{"compound": "one F atom replacing one O atom in amorphous Ga-Zn oxide (Ga:Zn atomic ratio 2:1)", "system": "at an O site originally bonded to Ga at 1.83 Å, Ga at 1.84 Å, Zn at 2.02 Å", "method": "HISS", "remark": "a learned potential made the glass; not checked against measurements; one site in one model", "ΔE_rxn of O vacancy filling (½F2 reference, charge 0 → +1, EF = EC, negative when favored) [eV]": -3.95, "ΔE_rxn of O vacancy filling (½F2 reference, charge +2 → +1, EF = EC, negative when favored) [eV]": -6.12}